First-principles data

At the r2SCAN level, Sc3Mg3PdAu2 [P-62m] shows a field gradient's asymmetry (Mg) of 0.14.
According to r2SCAN+rVV10, TeO2/BiOI bilayer has an interface dipole of 0.006 eV.